DFT results

* bare W(110), Pt atom (bonded to 4 C, and to 4 W of the surface) of intact adsorbed Pt(MeCp)Me3, coverage 0.88 per nm²: RPBE ΔSCF on r2SCAN+rVV10 geometries (remark: its lab check passed, but had no case like this; partly dissociated, with a bond stretched by over 18%; its calibration, in a metal, may not carry over; at best metastable, as a reacted form is lower; less sure for a transition metal in a compound) E_B(Pt 4f7/2) (E_F = 0, calibrated to one experimental line) 72.90 eV
* clean Pt(111) surface, surface Pt atom (bonded to 9 Pt, and to Hf of the adsorbate; 0.1 Å above the adsorbate-free surface's top heavy atom) beside intact adsorbed HfCl4, at a coverage of 0.94/nm²: RPBE ΔSCF on r2SCAN+rVV10 geometries (remark: its lab check passed, but had no case like this) E_B(Pt 4f7/2) (E_F = 0, calibrated to one experimental line) 71.37 eV, Pt 4f7/2 core-level shift with respect to the substrate line 0.31 eV